intermetallic TiIrCuAl (space group F-43m), (110) facet, 6.4 Å film / HSE06 / workfunction: 4.31 eV
intermetallic RhPt2Al3, film with its surfaces parallel to the (110) planes, about 8 Å thick / vdW-DF3-opt2 / workfunction: 5.09 eV
ytterbium nickel germanide YbNi2Ge2 (space group I4/mmm), (100) facet, 4.0 Å film / PBEsol / workfunction: 4.15 eV
Sr3MnN3 (space group P63/m), (0001) surface, 10.4 Å film / r²SCAN (remark: doubtful) / workfunction: 2.52 eV